First-principles data

transition-state theory on optB88-vdW//r2SCAN+rVV10 run on amorphous SiO2 film surface with an areal OH density of 4.1/nm², reaction [C2H3O2]* + WF6 → F* + [C2H3O2]WF5 at a full inhibitor layer of acetic acid (bound by AcOH + OH* → C2H3O2* + H2O; 3.4 per nm²), supercell area 1.45 nm², p_gas = 10 Pa (remark: not checked against measurements; an unconfirmed saddle; one patch of a glass that a learned potential made; the slab has a lower form; with estimated vibrations) finished: Arrhenius activation energy of the reaction from the adsorbed state (400 °C) = 1.35 eV, log10 of the rate constant of the reaction from the adsorbed state in s⁻¹ (400 °C) = 0.5, log10 of the reverse rate constant in s⁻¹ (400 °C) = -2.0, log10 of the reaction probability per collision (400 °C) = -12.2
transition-state theory on optB88-vdW//r2SCAN+rVV10 run on amorphous Si3N4 film surface with NH2 and NH site densities of 4.3 and 4.3 nm⁻², respectively, reaction [C5H7O2]* + HfCp(NMe2)3 → NMe2* + [C5H7O2]Hf(C5H5)(NMe2)2 (HfCp(NMe2)3 = (cyclopentadienyl)tris(dimethylamido)hafnium) at a full inhibitor layer of acetylacetone (enol) (bound by Hacac + NH2* → C5H7O2* + NH3; 3.4 per nm²), supercell area 1.16 nm², p_gas = 10 Pa (remark: not checked against measurements; a structure isn't fully relaxed; from a constrained structure, not a true saddle; its edge-sharing tetrahedra may be unusually reactive; one patch of a glass that a learned potential made; other bonds change too; the slab has a lower form; with estimated vibrations) finished: Arrhenius activation energy of the reaction from the adsorbed state (250 °C) = 5.35 eV, log10 of the rate constant of the reaction from the adsorbed state in s⁻¹ (250 °C) = -38.4, log10 of the reaction probability per collision (250 °C) = -51.5